tetragonal Sc₃Ni₂Cd (P4/mmm) was studied in PET-OMat-S (machine-learned potential), where its minimum optical phonon frequency ω_min at the Γ point (imaginary modes negative) equals 76.98 cm^-1.

trigonal Fe₇Co₂ (P3̄m1) ((0001) biaxial strain, ε = +1%) was studied in EAM (force field), where its energy difference ΔE with respect to the unstrained lattice equals 2.721 meV/atom and its average in-plane stress (tensile positive) equals 3.704 GPa.

Within SevenNet-l3i5 (machine-learned potential), monoclinic Ca₂ZnSb₂ (C2/m) is found to have a formation enthalpy of -0.74 eV per atom.

Within PBEsol+DMFT, BaRuO4 (I41/a) (remark: not the ground state) is found to have a maximum long-time d-shell magnetic moment in the paramagnetic phase of 1.281 Bohr magnetons and a largest instantaneous d-shell magnetic moment of 1.959 Bohr magnetons.

Within DFT (PBEsol), CuMn2O4 (Fd-3m) (spins tetrahedral) is found to have a net spin moment of 0.00 μB/atom.

Within DFT (PBEsol), HfZr2TiN4 (C2) is found to have a DOS near EF (about ±0.4 eV) of 0.351 states/eV per atom.

PdAuIn (I4mm) (-2.25% uniaxial strain along [001]) was studied in r2SCAN+rVV10, where its calculated band gap equals 0.00 eV.

monoclinic Ca₄Cu₂S₅O (C2/m) was studied in DFT (PBEsol), where its DOS near EF (about ±0.4 eV) equals 0.110 states/eV per atom.

Within MACE-MPA-0 (machine-learned potential), orthorhombic Ir₃WO₈ (Immm) is found to have a mean atomic volume of 11.4 Å³/atom.

cubic Co₇Ag (Fm3̄m) (using the Rh₇Ag cell parameters) was studied in LDA (VWN), where its DOS near EF (about ±0.2 eV) equals 1.635 states/eV per atom, its spin polarization around the Fermi energy equals -78.81 % and its largest local magnetic moment (spin contribution) equals 1.835 Bohr magnetons.

tetragonal VSn₄ (I4̄2m) (uniaxially strained by +2% along [100], zero transverse strain) was studied in DFT (PBEsol), where its calculated band gap equals 0.00 eV.

monoclinic PdInF₆ (P2/c) was studied in OFR2 (remark: doubtful: it includes the strain energy of another functional's geometry), where its formation enthalpy equals -1.87 eV per atom.

Within DFT (PBEsol), trigonal strontium metavanadate (SrV₂O₆) (P3̄1m) is found to have a formation enthalpy of -2.61 eV per atom.

trigonal Hf₃Ta₂WN₆ (P3m1) was studied in DFT (r2SCAN), where its real refractive index (589 nm) equals 3.135 and its real refractive index (193 nm) equals 2.551.

Within SevenNet-l3i5 (machine-learned potential), UCuGa (P-62m) (remark: doubtful: it relaxed to a cell whose proportions differ from the given one's by over 8%) is found to have a formation enthalpy of -0.04 eV per atom.

half-Heusler ErNiSb ((110) biaxial strain, ε = -1%) was studied in DFT (PBEsol), where its net spin moment equals 0.95 μB/atom.